DFT results

## PbI2, sheet
PBE results
lowest optical phonon at the zone centre (negative if imaginary): 53.10 cm⁻¹

## Fe2CoPd in Pmmm, orthorhombic
EAM (force field) results
remark: without LO-TO splitting
top optical phonon: 269 cm-1